r2SCAN+SOC gives Ca3Hf2ZrBi6 [C2/m] (remark: doubtful: it includes the strain energy of another functional's geometry) a heat of formation of -0.64 eV per atom.
mBEEF gives Ge$_{2}$NbSi$_{2}$Ta [Amm2, orthorhombic] a heat of formation of -0.27 eV per atom.
PBEsol predicts that Sr2CuZn [Amm2] has a heat of formation of -0.10 eV per atom.
r2SCAN+rVV10 gives AlIrTa [P-62m, hexagonal] a heat of formation of -0.70 eV per atom.
MACE-MPA-0 (machine-learned potential) gives AgCeO [P4/nmm, tetragonal] a heat of formation of -1.98 eV per atom.
SCAN+rVV10 predicts that AgNiTi [I4mm, tetragonal] has a heat of formation of -0.22 eV per atom.
SCAN predicts that CsSe$_{2}$Y [R3m, rhombohedral] (remark: doubtful: it includes the strain energy of another functional's geometry) has a heat of formation of -1.99 eV per atom.
r²SCAN gives NaRhSe$_{2}$ [R-3m, rhombohedral] a heat of formation of -0.83 eV per atom.
LDA predicts that ScPd4InGa2 [P4/mmm] (remark: doubtful: it includes the strain energy of another functional's geometry) has a heat of formation of -0.70 eV per atom.
PBEsol predicts that GaIn$_{2}$O$_{6}$Sc [P-6m2, hexagonal] has a heat of formation of -2.17 eV per atom.
PET-MAD-S 1.6 (machine-learned potential) gives Al6P5As [P-4m2] a heat of formation of -0.71 eV per atom.
vdW-DF gives pseudocubic Si3P4 [P-43m] a heat of formation of -0.12 eV per atom.
PET-MAD-S 1.6 (machine-learned potential) gives Ir$_{6}$MoZr [P4/mmm, tetragonal] a heat of formation of -0.58 eV per atom.
HSE06 predicts that Ca$_{2}$HfSb$_{4}$Zr [P2/m, monoclinic] has a heat of formation of -0.91 eV per atom.
TM gives BaF$_{6}$Pb [R-3m, rhombohedral] a heat of formation of -2.82 eV per atom.
r²SCAN predicts that CuRu$_{2}$W [Fm-3m, cubic] has a heat of formation of 0.06 eV per atom.